[DFT (PBE)] CsCl-type RuAl(110) surface, 6.4-Å-thick slab: N(E) within ~0.2 eV of EF = 0.982 states/eV per atom
[PET-OMat-S (machine-learned potential)] In₂NSb in R3m: heat of formation = 0.28 eV atom⁻¹
[r²SCAN+D4] AlSe in C2/m: volume = 26.7 Å3/atom
[DFT (PBEsol)] NbCo6Ge6 in P6/mmm: N(E) within ~0.4 eV of EF = 0.744 states/eV per atom
[DFT (PBE)] TlI, atomically thin sheet: electron affinity = 2.61 eV
[SCAN] Cr3Si in Pm-3n: calculated bandgap = 0.00 eV; vs measured: band gap 0 eV (A15, metallic, no gap)
[r2SCAN meta-GGA] hexagonal diamond Sn(0001) surface in P6₃/mmc, 3.8 Å slab, dangling bonds saturated with H: electron affinity = 4.14 eV
[PW91] HfZr₂CN₂ in Fmm2: calculated bandgap = 0.00 eV
[r2SCAN meta-GGA] ordered Mg₀.₅Zn₀.₅O in C2/m, Au substitutional on Zn (site 2 of 2), 1 of 6 replaced: unit-cell parameter a = 15.69 Å, lattice constant b = 3.053 Å, c-axis lattice parameter = 5.224 Å, average distance from the dopant site to its 6 nearest neighbors = 2.293 Å, ΔV_atom/V_atom = 4.151 %
[DFT-LDA] Sn4Si3Ge5 in Cm (remark: doubtful: it includes the strain energy of another functional's geometry): formation energy referenced to the Cm phases of SnSi₂ and SnGe₂ = 2.776 meV/atom
[r2SCAN meta-GGA] GaAl₂PAs₂(11-20) surface in P3m1, 4.0-Å-thick slab (remark: doubtful: it includes the strain energy of another functional's geometry): specific surface energy = 0.68 J m-2
[DFT (PBEsol)] zinc-blende AlAs in F-43m, (110) surface, 10.1 Å film (remark: doubtful: it includes the strain energy of another functional's geometry): specific surface energy = 0.80 J m-2
[DFT (PBE)] Ga₅AlN₃P₃ in P3m1, neutral Ga vacancy (site 5 of 5), 48 atoms per supercell, pure elements as reference (remark: doubtful: it includes the strain energy of another functional's geometry): formation energy = 4.09 eV
[PET-MAD-S 1.6 (machine-learned potential)] WTe₂CrO₁₂ in Pmm2: volume = 13.3 Å3/atom
[r2SCAN meta-GGA] antifluorite Mg₂Ge(111) surface in Fm-3m, 7.3-Å-thick slab: mean distance to the closest neighbouring atom = 2.714 Å, distance between the top and bottom atomic planes of the slab = 5.134 Å, minimum interatomic distance = 2.677 Å
[PBE+D3(BJ)] ordered YBiSe₁.₅Te₁.₅ in Cm: calculated lowest direct bandgap = 0.907 eV